First-principles data

bare MgO(100) surface, ligand transfer O* + SiF4 → O-SiF3* + F*, which hands F to a top Mg atom (originally bonded to 5 O), lateral cell area of 1.41 nm² by HSE06-D3(BJ)//r2SCAN+rVV10 (remark: not checked against measurements) -> adsorption energy before reaction (negative if bound) -2.00 eV
Si(100)-(2×1), with one H on each dimer atom, etch step (*Si)2(*SiH)Si• + SF6(g) → (*Si)2(*SiH)SiF + SF5(g) (the dangling bond taking F from SF6), 1.18 nm² cell by RPBE//r2SCAN+rVV10 (remark: not checked against measurements) -> adsorption energy before reaction (negative if bound) 0.18 eV, reaction energy (from the separated reactants to the separated products) -1.77 eV, reaction energy (from the separated reactants to the adsorbed products, before desorption) -1.70 eV, desorption energy of the gaseous product -0.07 eV
Si0.5Ge0.5(100)-(2×1), with one H on each dimer atom, etch step (*GeH)(*Si)2SiH + HCl(g) → (*Si)2SiHCl + *GeH2 (HCl breaking the Si-Ge dimer bond), at the Si that starts bonded to H at 1.49, Si at 2.35, Si at 2.36 and Ge at 2.46 Å, whose 2.46 Å bond breaks, 1.22 nm² cell by RPBE//r2SCAN+rVV10 (remark: not checked against measurements; one random arrangement of the alloy) -> adsorption energy before reaction (negative if bound) 0.09 eV, reaction energy (from the separated reactants to the product) -0.37 eV
AlN(10-10), with one NH2 on each top Al and one H on each top N, reaction N-AlH2(NEtMe2)* + NH3 → N-AlH(NH2)(NEtMe2)* + H2 (co-reactant's ligand exchange; following N-H* + AlH3(NEtMe2) → N-AlH2(NEtMe2)* + H2; the grafted Al is bonded to one N and two NH2 of the surface), 0.93 nm² cell by RPBE//r2SCAN+rVV10 (remark: not checked against measurements; a ligand had already left the adsorbed group, unlike in the equation; the reference surface relaxed to a lower form; the starting fragment isn't quite the equation's) -> adsorption energy before reaction (negative if bound) 0.34 eV, reaction energy (from the separated reactants to the separated products) -0.33 eV, reaction energy (from the separated reactants to the separated products, at the best site found) -0.26 eV, reaction energy (from the separated reactants to the adsorbed products, before desorption) -0.28 eV, desorption energy of the gaseous product -0.05 eV
fluorinated bixbyite In2O3(111), with 3.4 F per nm², ligand transfer F* + AlCl(CH3)2 → Cl* + AlF(CH3)2, which hands Cl to a top In atom (originally bonded to 3 O and 3 F), 1.78 nm² cell by HSE06-D3(BJ)//r2SCAN+rVV10 (remark: not checked against measurements; the reagent may bind far more strongly at the surface's O) -> adsorption energy before reaction (negative if bound) -2.49 eV
non-crystalline SiO2 bearing 4.1 surface OH groups per nm², reaction O-H* + Ta(NMe2)5 → O-Ta(NMe2)4* + HNMe2 (first ligand exchange), periodic cell with a 1.45 nm² cross section by rev-vdW-DF2//r2SCAN+rVV10 (remark: not checked against measurements; one patch of a glass that a learned potential made) -> adsorption energy before reaction (negative if bound) -1.17 eV, reaction energy (from the separated reactants to the separated products) -1.39 eV, reaction energy (from the separated reactants to the separated products, at the best site found) -1.88 eV, reaction energy (from the separated reactants to the adsorbed products, before desorption) -1.74 eV, desorption energy of the gaseous product 0.35 eV
hydroxylated monoclinic HfO2(-111), with 2.3 terminal OH and 2.3 bridging OH per nm², reaction O-H* + ZnCl2 → O-ZnCl* + HCl (first ligand exchange), 1.31 nm² cell by r2SCAN+rVV10 (remark: not checked against measurements) -> adsorption energy before reaction (negative if bound) -2.64 eV, reaction energy (from the separated reactants to the separated products) 0.31 eV, reaction energy (from the separated reactants to the separated products, at the best site found) -0.23 eV, reaction energy (from the separated reactants to the adsorbed products, before desorption) -0.41 eV, desorption energy of the gaseous product 0.71 eV
bare GaP(110) surface, etch step *PH + HCl(g) → Cl (on 1 Ga) + *PH-H (HCl splitting its H-Cl bond; once the site has reacted with 1 HCl), lateral cell area of 1.25 nm² by ωB97M-V//r2SCAN+rVV10 (remark: not checked against measurements) -> adsorption energy before reaction (negative if bound) -0.69 eV, reaction energy (from the separated reactants to the product) -0.59 eV
β-phase Si3N4(0001) at coverages of 6.0 NH2 nm⁻² and 6.0 NH nm⁻², reaction N-SiH(NMe2)2* + N → N-SiH(NMe2)(NMeCH2)* + NH (hydrogen abstraction by a radical; following N-H* + SiH(NMe2)3 → N-SiH(NMe2)2* + HNMe2; the grafted Si is bonded to one NH of the surface), periodic cell with a 1.50 nm² cross section by r2SCAN+rVV10 (remark: not checked against measurements; no other adsorption site was searched) -> adsorption energy before reaction (negative if bound) -0.18 eV
W(110) with an ordered (2×1) O adlayer in triply coordinated sites at θ = 1/2, reaction ZnEt2 → ZnEt* + Et* (dissociative adsorption), 1.13 nm² slab cell by r2SCAN+rVV10 (remark: not checked against measurements) -> adsorption energy before reaction (negative if bound) -1.33 eV, reaction energy (from the separated reactants to the product) -2.12 eV
H/Ge(111), reaction CH3(g) + H* → CH4(g) (abstraction by a radical) at a surface Ge atom, 1.25 nm² slab cell by RPBE//r2SCAN+rVV10 (remark: not checked against measurements) -> adsorption energy before reaction (negative if bound) 0.02 eV, reaction energy (from the separated reactants to the separated products) -1.70 eV
clean a-InGaZnO4, etch step CHF3(g) → CHF2 (on 1 O) + F (on 1 Ga), with the surface's O-Ga parted (CHF3 breaking its C-F bond), lateral cell area of 1.16 nm² by ωB97M-V//r2SCAN+rVV10 (remark: not checked against measurements; one patch of a glass that a learned potential made) -> adsorption energy before reaction (negative if bound) -0.74 eV, reaction energy (from the separated reactants to the product) -1.97 eV
F-terminated bixbyite Y2O3(111) (3.1 F nm⁻²), ligand transfer F* + SiHCl(CH3)2 → Cl* + SiHF(CH3)2, which hands Cl to a top Y atom (originally bonded to 3 O and 3 F), lateral cell area of 1.94 nm² by HSE06-D3(BJ)//r2SCAN+rVV10 (remark: not checked against measurements; the reagent may bind far more strongly at the surface's O) -> adsorption energy before reaction (negative if bound) -0.77 eV
α-AlF3(01-12), five-coordinated site, ligand transfer F* + SiCl(CH3)3 → Cl* + SiF(CH3)3, which hands Cl to a top Al atom (originally bonded to 5 F), lateral cell area of 1.92 nm² by ωB97M-V//r2SCAN+rVV10 (remark: not checked against measurements) -> adsorption energy before reaction (negative if bound) -1.13 eV, reaction energy (from the separated reactants to the adsorbed products, before desorption) -1.21 eV
clean (110) surface of InSb, reaction H2S(g) → SH* + H* (dissociative adsorption; SH goes to the In atom and H to the Sb atom) at two bonded surface atoms (bare In and bare Sb), 1.80 nm² slab cell by HSE06-D3(BJ)//r2SCAN+rVV10 (remark: not checked against measurements) -> adsorption energy before reaction (negative if bound) -0.80 eV, reaction energy (from the separated reactants to the product) -0.35 eV, reaction energy (from the separated reactants to the product, at the best site found) -0.69 eV
otherwise H-covered 4H-SiC(11-20), reaction SiH3CH3(g) → SiH2CH3* + H* (dissociative adsorption; SiH2CH3 goes to the C atom and H to the Si atom) at two bonded surface atoms (bare Si and bare C), 1.07 nm² cell by RPBE//r2SCAN+rVV10 (remark: not checked against measurements) -> adsorption energy before reaction (negative if bound) 0.10 eV, reaction energy (from the separated reactants to the product) -1.65 eV
(110)-oriented α-PdCl2, ligand transfer Cl* + Zn(C2H5)2 → C2H5* + ZnCl(C2H5), which hands C2H5 to a top Pd atom (originally bonded to 4 Cl), lateral cell area of 1.55 nm² by HSE06-D3(BJ)//r2SCAN+rVV10 (remark: not checked against measurements) -> adsorption energy before reaction (negative if bound) -0.75 eV, reaction energy (from the separated reactants to the separated products) -0.21 eV, reaction energy (from the separated reactants to the adsorbed products, before desorption) -1.00 eV, desorption energy of the gaseous product 0.79 eV
HfF4(100), ligand transfer F* + Zn(CH3)2 → CH3* + ZnF(CH3), which hands CH3 to a top Hf atom (originally bonded to 6 F), 1.52 nm² cell by RPBE//r2SCAN+rVV10 (remark: not checked against measurements) -> adsorption energy before reaction (negative if bound) 0.28 eV, reaction energy (from the separated reactants to the separated products) 1.26 eV, reaction energy (from the separated reactants to the adsorbed products, before desorption) 0.53 eV, desorption energy of the gaseous product 0.73 eV
clean (2×2)-reconstructed GaAs(111)B surface, reaction Ga(C2H5)3(g) → Ga(C2H5)2* + C2H5* (dissociative adsorption) at two atoms of one trimer (bare As and bare As), 1.66 nm² slab cell by RPBE//r2SCAN+rVV10 (remark: not checked against measurements) -> adsorption energy before reaction (negative if bound) 0.37 eV, reaction energy (from the separated reactants to the product, at the best site found) 0.23 eV
hydroxylated m-ZrO2(001) slab carrying 7.5 bridging OH groups per square nanometre, reaction O-H* + ZnEt2 → O-ZnEt* + C2H6 (first ligand exchange), periodic cell with a 1.07 nm² cross section by HSE06-D3(BJ)//r2SCAN+rVV10 (remark: not checked against measurements) -> adsorption energy before reaction (negative if bound) -1.21 eV, reaction energy (from the separated reactants to the separated products) -2.09 eV, reaction energy (from the separated reactants to the separated products, at the best site found) -2.14 eV, reaction energy (from the separated reactants to the adsorbed products, before desorption) -2.30 eV, desorption energy of the gaseous product 0.21 eV
bare (111) surface of Cu2O, etch step CH2F2(g) → CH2F (on 1 Cu) + F (on 1 Cu), with the surface's Cu-Cu and Cu-Cu formed (CH2F2 breaking its C-F bond), periodic slab with a lateral area of 1.24 nm² by r2SCAN+rVV10 (remark: not checked against measurements; the surface is metastable, as it has a lower form) -> adsorption energy before reaction (negative if bound) -0.41 eV, reaction energy (from the separated reactants to the product) -0.16 eV
bare (110) surface of In0.5Ga0.5As, etch step HBr(g) → Br (on 1 In) + H (on 1 As) (HBr splitting its H-Br bond, starting over In and As), periodic slab with a lateral area of 1.46 nm² by rev-vdW-DF2//r2SCAN+rVV10 (remark: not checked against measurements; the alloy is an ordered stand-in) -> adsorption energy before reaction (negative if bound) -0.37 eV, reaction energy (from the separated reactants to the product) -1.22 eV, energy of the same dissociation (from the separated reactants to its lowest product found, which may be bonded otherwise than in the equation) -1.32 eV
H-terminated Ge(001)-(2×1), reaction BCl3(g) + H* → BCl2* + HCl(g) (exchange with a surface group; the two bonds swap partners) at a surface Sn atom next to Ge, 2.56 nm² slab cell by HSE06-D3(BJ)//r2SCAN+rVV10 (remark: not checked against measurements) -> adsorption energy before reaction (negative if bound) -0.54 eV, reaction energy (from the separated reactants to the separated products) 0.46 eV, reaction energy (from the separated reactants to the adsorbed products, before desorption) 0.20 eV, desorption energy of the gaseous product 0.26 eV
WC(0001), W-terminated, no adsorbates, etch step CH3Cl(g) → CH3 (on 3 W) + Cl (on 3 W) (CH3Cl breaking its C-Cl bond), lateral cell area of 0.88 nm² by rev-vdW-DF2//r2SCAN+rVV10 (remark: not checked against measurements) -> adsorption energy before reaction (negative if bound) -0.67 eV, reaction energy (from the separated reactants to the product) -3.70 eV, energy of the same dissociation (from the separated reactants to its lowest product found, which may be bonded otherwise than in the equation) -3.84 eV